Calculated properties

rVV10 predicts that the neutral V_Se defect (site 1 of 2) in Sn3TiS6Se2 [P3m1] (36-atom cell, from the pure elements) has a defect formation enthalpy ΔHf of 0.8 eV. r2SCAN+SOC gives a neutral Ga-on-Te antisite in Y4GaTeSe2 [P2/m] (32-atom cell, from the pure elements) (remark: doubtful: it includes the strain energy of another functional's geometry) a defect formation enthalpy ΔHf of 1.9 eV.